| Crystal | Space group | Functional | Result |
|---|---|---|---|
| Ti3FeRh4 | C2/m | DFT (r2SCAN) | Ti–Rh nearest-neighbor distance 2.55 Å; Fe–Rh nearest-neighbor distance 2.59 Å |
| La6Mg3Zn | P21/m | DFT (r2SCAN) | La–Zn nearest-neighbor distance 3.20 Å; La–Mg nearest-neighbor distance 3.31 Å; first-neighbor distance r(La–La) 3.36 Å |
| Cu2MnS3 | Cmc2_1, #36 | DFT (r2SCAN) | Cu–S nearest-neighbor distance 2.26 Å; Mn–S nearest-neighbor distance 2.28 Å |
| Ba2In6Ga3 | P-62m, #189 | DFT (r2SCAN) | In–Ga nearest-neighbor distance 2.79 Å; Ba–In nearest-neighbor distance 3.49 Å |